- (001) tetragonal Li2Rh2ZnAl2Si surface [P-4m2]: r²SCAN work function 3.5 eV
- CrPO4 [Imma]: HSE06 calculated least direct gap 4.49 eV
- tetragonal Li8Ca intermetallic [I4/mmm], (100) facet: r²SCAN work function 3.0 eV
- orthorhombic Al2CO [Pna21]: r²SCAN density 3.06 g/cm³, energy above competing phases 81 meV/atom, cohesive energy 5.84 eV/atom; vs lab value: Al2CO (wurtzite type, P63mc): density 3.09 g/cm³ (X-ray density, x-ray diffraction)
- tetragonal Ti3TcRh2 intermetallic [P4/mmm]: r²SCAN magnetic moment 0.0 μB per atom
- monoclinic rhodium ruthenium sulfide (Rh2RuS4) [C2/m], (001) facet: r2SCAN+rVV10 surface energy 1.1 J/m²
- orthorhombic Pt2SbTe [Pmmn]: r²SCAN density 12.34 g/cm³, energy above competing phases 100 meV/atom, cohesive energy 4.36 eV/atom, states at Fermi level 0.56 per eV per atom
- Mg3Hf5O13 [P-1], (001) surface: r²SCAN adsorption energy of whole CH4 in r2SCAN -0.21 eV